Formula  Space group  Case  Theory  Calculated VBM–CBM gap [eV]
Ba4Zn6TlInSn8  I-42m, No. 121  -  HSE03  0.00
MoCo5 intermetallic  Cmmm, No. 65  ε_biax = -3% in the (100) plane  PBEsol+DMFT  0.00